Computed values

- model Cu native oxide (Cu2O(100), [μ-OH] = 5.6 nm⁻²) vs. model SiOCH (methylated a-SiO2, [Si-CH3] = 2.8 nm⁻², [OH] = 1.4 nm⁻²), initial uptake of bis(ethylcyclopentadienyl)ruthenium with no inhibitor, partial pressure of the precursor: 10 Pa: transition-state theory on r2SCAN+rVV10 (no better than guessing on published processes) (remark: this method missed its lab check on sticking probabilities; first steps on ideal surfaces, not a film's selectivity; one patch of a glass that a learned potential made; the limits are for a further step that takes 1 s or no time; the slab may have a lower form; this approach missed its lab check on selectivity; uptake on SiOCH may be too high; uptake on oxidised Cu may be too high) lower limit of log10 of the uptake rate on oxidised Cu over that on SiOCH at 150 °C 9.0, upper limit of log10 of the uptake rate on oxidized Cu over that on SiOCH at 150 °C 12.9